First-principles data

Crystal & Space group & System & Method & Remark & Result \\
\hline
RhSeSO$_8$ & Cm & pressurized to 2 GPa & rev-vdW-DF2 & - & unit-cell parameter a 9.239 Å; b 6.481 Å; lattice parameter c 4.696 Å; calculated density 4.116 g cm⁻³; nearest-neighbor distance averaged over all atoms 1.623 Å; distance from oxygen to the closest atom in its first coordination shell 1.425 Å \\
Ge4SPoTe2 & Fmm2 & +1.6% biaxial strain in the (001) plane & HSE06 hybrid DFT & - & unit-cell parameter a 8.315 Å; b 12.01 Å; lattice parameter c 8.795 Å; calculated density 5.949 g cm⁻³; nearest-neighbor distance averaged over all atoms 2.665 Å; distance from polonium to the closest atom in its first coordination shell 2.996 Å \\
Ba$_2$FeO$_6$Ta & P4/mmm, no. 123 & biaxially strained by +0.8% in the (001) plane & r2SCAN meta-GGA & not the ground state & unit-cell parameter a 4.057 Å; lattice parameter c 8.259 Å; calculated density 7.422 g cm⁻³; nearest-neighbor distance averaged over all atoms 2.154 Å; distance from iron to the closest atom in its first coordination shell 2.028 Å; longest Fe bond length in the first coordination shell 2.171 Å \\
Cu8Ge & I4/mmm & +0.5% biaxial strain in the (001) plane & r2SCAN meta-GGA & - & unit-cell parameter a 7.653 Å; lattice parameter c 3.659 Å; calculated density 9.005 g cm⁻³; nearest-neighbor distance averaged over all atoms 2.532 Å; distance from germanium to the closest atom in its first coordination shell 2.569 Å; longest Ge bond length in the first coordination shell 2.581 Å \\